Simulation summary

At the r²SCAN level, interstitial B in zinc-blende InP in F-43m (charge +1) shows a distance from B to P (the nearest P) of 1.73 Å, a stretching force constant between B and P (the nearest P) of 29.8 eV/Å², a distance from B to In (the nearest In) of 2.25 Å, a stretching force constant between B and In (the nearest In) of 9.8 eV/Å², a distance from B to In (the 2nd nearest In) of 3.10 Å and a stretching force constant between B and In (the 2nd nearest In) of 0.3 eV/Å².